Simulation summary

HSE06 on r2SCAN geometries predicts that a Ga atom (bonded to 4 O at 1.83 to 1.90 Å) (the 3rd highest in coupling of 4 such) in amorphous InGaZnO4 of low density (5.53 g/cm³) (defect-free, quenched sample 2) (remark: such values missed their lab check; a learned potential made the glass) has a ⁷¹Ga quadrupolar coupling constant C_Q of 14.6 MHz.